formula & method & remark & N(E) within ~0.2 eV of E$_F$ [states/eV per atom] \\
\hline
L12-ordered AgAu$_3$ & LDA & doubtful & 0.326 \\